Computed values

According to r²SCAN+rVV10, CsAg2SbCl6 in R3 has a Sb 5p electron count per atom (filled states) of 1.9, a Cl 3p electron count per atom (filled states) of 5.5 and a centroid of the occupied Cl 3p PDOS (E_VBM = 0) of -2.90 eV. At the r²SCAN+rVV10 shifted to the HSE06 gap level, BiSb3Te6 in Cm, monoclinic shows a calculated energy difference ΔE (absorption onset minus band gap) of 0.20 eV, a direct absorption onset at α = 10 μm⁻¹ of 1.02 eV, an optical absorption coefficient for vertical transitions at a wavelength of 589 nm of 120 per μm and a limiting efficiency of a 0.5-micrometre-thick solar cell based on the direct absorption spectrum of 14.1 %. At the r²SCAN+rVV10 shifted to the HSE06 gap level, C13H8CuN4O6 in P-1 shows a principal refractive index at 589 nm (axis close to the bc-plane normal) of 1.60, a refractive index at 589 nm for light polarized at 13° to b of 2.57 and a refractive index n for 589 nm light polarised at 29° to the c axis of 2.61. At the r2SCAN level, Sc3Ir4Ga in Pmmm, orthorhombic shows an interband contribution to ε2 at 3 eV of 11 and an interband contribution to ε2 at 5 eV of 17. At the r2SCAN level, CoPd6Ag in P4/mmm, tetragonal shows an average Bader volume of Co of 11.0 Å³, an average Bader volume of Pd of 15.5 Å³ and an average Bader volume of Ag of 14.9 Å³. According to r2SCAN, TlGaGeF6 in C2, monoclinic has an effective mass of electrons in the layer plane of 2.1 m₀, a conduction-band density-of-states effective mass of 4.2 m₀, an effective density of states at the conduction band edge at room temperature of 2.2e+20 cm⁻³, an energy separation to the next conduction band of 0.26 eV, a mh* of 8.7 m₀ and an effective mass of holes within the layers of 11 m₀. At the r2SCAN level, La5Sc in Cmmm, orthorhombic shows a bulk modulus of 24 GPa. According to r2SCAN, AuScO2 in R-3m has an energy separation between the two highest valence bands of 1.37 eV.